DFT results

According to rev-vdW-DF2, the bond-breaking step SiH₄* → SiH₃* + hydrogen adatom on molybdenum (110) with a preadsorbed (CH₃)₃CN density of 1.7 nm⁻² (supercell area of 1.75 nm²) (remark: this method missed its lab check on clean surfaces' barriers; an adsorbed state may be short-lived; no saddle was found on the path) has an energy at the proposed path's maximum minus that of the non-interacting adsorbed products of 0.38 eV. At the harmonic transition-state theory on RPBE//rev-vdW-DF2 level, AlCl₂F(ads) → AlClF(ads) + Cl(ads) on Al-terminated γ-TiAl(110) shows a log10 of the forward rate constant in s⁻¹ at 200 °C of 9.5, a log10 of the forward rate constant in s⁻¹ at 300 °C of 10.1, a log10 of the forward rate constant in s⁻¹ at 400 °C of 10.5, a common logarithm of the rate constant of the back reaction in s⁻¹ per site, at 300 °C and unit coverages of 11.4 and a log10 of the reactive sticking coefficient at 300 °C of 0.0.